clean m-ZrO2(-111), surface Zr atom (bonded to 6 O, and to C of the adsorbate; 1.5 Å below the adsorbate-free surface's top heavy atom) beside intact adsorbed HfCp(NMe2)3, adsorption density 0.75 nm⁻² by r2SCAN ΔSCF on r2SCAN+rVV10 geometries (remark: its lab check passed, but had no case like this; its calibration, in a metal, may not carry over; less sure for a transition metal in a compound) => zirconium 3d5/2 ionisation energy referred to the adsorbate-free surface's vacuum level after calibration against a single measured line 186.70 eV